First-principles data

Within PBEsol, Tl2TaNbS5O (space group Pmmm, no. 47) (pressurized to 1 GPa) is found to have an a-axis length of 4.416 Å, a cell parameter along the b axis of 4.822 Å, a c-axis lattice parameter of 9.662 Å, a ρ of 6.933 g/cm^3, a mean nearest-neighbour distance of 2.472 Å and a shortest O–neighbor distance in the first coordination shell of 2.208 Å. In the lab, Mg2Pb (Fm-3m) at ambient pressure shows a hole mass of 0.35 m_e. antifluorite magnesium plumbide (pressurized to 4 GPa) was studied in r²SCAN (remark: doubtful: the gap is so narrow that the bands may be inverted), where its directionally averaged hole effective mass (harmonic mean) equals 0.119 mₑ. Within PBE+D3, Cs2BaPbCl6 (space group P4/mmm, no. 123) is found to have a V/N of 40.4 Å³ per atom. TlKAs2F12 (space group P-1, no. 2) was studied in PET-MAD-S 1.6 (machine-learned potential) (remark: without LO-TO splitting), where its top zone-centre optical mode equals 726 cm-1. SnGeSi6 (space group R3m) was studied in revPBE, where its calculated electronic band gap equals 0.30 eV. Within PBEsol, YLuSi2O7 (space group C2, no. 5) (pressurized to 4.5 GPa) is found to have a V/N of 12.4 Å³ per atom. Within PBE+D3, MgZnO2 (space group P3m1, no. 156) (-1% (10-10) biaxial strain) is found to have a V/N of 12.1 Å³ per atom. Within r²SCAN, CsCl-type rhodium aluminide (pressurized to 10 GPa) is found to have a V/N of 12.8 Å³ per atom. CaLaSn6 (space group P4/mmm) (+2% biaxial strain in the (110) plane, other dimensions held) was studied in PBEsol, where its mean nearest-neighbour distance equals 3.335 Å, its shortest Ca–neighbor distance in the first coordination shell equals 3.335 Å and its largest Ca–ligand distance in the first coordination shell equals 3.401 Å. As measured, SiO2 (amorphous) has an electronic permittivity of 2.13 (293 K, square of refractive index). Within PBEsol, stishovite (SiO2) (space group P42/mnm) is found to have a frequency of the lowest Γ-point optical mode (negative values denote imaginary frequencies) of 216.3 cm-1 and a relative permittivity εr (electronic contribution, averaged over directions) of 3.486. Within PBE+D2, a two-dimensional crystal of GeSb2S4 (lattice fixed to that of GeSb2Se4) (remark: doubtful) is found to have a near-Fermi-level density of states (DOS, window half-width ≈ 0.2 eV) of 0.142 states/eV per atom. Within PBE, zincblende gallium nitride (+1.5% (001) biaxial strain) is found to have an E_strain of 3.964 meV/atom and a half-trace of the in-plane stress tensor (compression negative) of 3.545 GPa. Within PBE, Ru3Ni (space group P-6m2, no. 187) ((0001) plane strained biaxially by +3%, remaining dimensions unchanged) is found to have a frequency of the lowest Γ-point optical mode (negative values denote imaginary frequencies) of 118.7 cm-1. Within PBE, RuAlN (space group P4/nmm, no. 129) is found to have a ρ of 5.810 g/cm^3, a mean nearest-neighbour distance of 2.291 Å, an a-axis length of 2.713 Å, a c-axis lattice parameter of 11.04 Å and an average Ru-site bond length (5 nearest neighbors) of 2.207 Å. Hf3Zr2N5 (space group R-3m) (+1% uniaxial strain along [1-100]) was studied in PET-OMAD-S (machine-learned potential), where its E_strain equals 1.109 meV/atom and its longitudinal stress in uniaxial tension (+) or compression (−) equals 3.072 GPa. GePb2C2Sn (space group P3m1, no. 156) was studied in rSCAN (remark: doubtful: it includes the strain energy of another functional's geometry), where its enthalpy of formation equals 1.00 eV per atom.